We ran PBEsol ΔSCF on r2SCAN+rVV10 geometries on a surface N atom (bonded to H and Si, and to Si of the adsorbate; accepting an H bond from N, donating an H bond to N; 0.1 Å above the adsorbate-free surface's top heavy atom) beside the adsorbed product of the step N-H* + SiMe3(NMe2) → N-SiMe3* + HNMe2 on β-Si3N4(10-10) with 4.5 NH2 and 4.5 NH per nm² (coverage 0.76 per nm²) (remark: its lab check passed, but had no case like this; the product may have lower forms) and found that its N 1s binding energy (referenced to the vacuum level of the adsorbate-free surface, calibrated to one measured line) is 401.81 eV and its ΔBE(N 1s) vs. the substrate peak is 0.33 eV.

When an N atom (bonded to H and 2 C) of intact adsorbed pyrrole on dried a-SiO2 with strained, exposed Si atoms and 1.4 free OH groups per nm² (adsorbed at an areal density of 0.69/nm²) is calculated with HSE06 ΔSCF on r2SCAN+rVV10 geometries (remark: its lab check passed, but had no case like this; one small patch, and a learned potential made the glass; the surface is metastable, as it has a lower form), the N 1s binding energy (referenced to the vacuum level of the adsorbate-free surface, calibrated to one measured line) is 407.28 eV.